First-principles data

When hexagonal BaAu3Ga2 (#191) is calculated with AM05, the average DOS within approximately ±0.2 eV of the Fermi level is 0.492 states/eV per atom.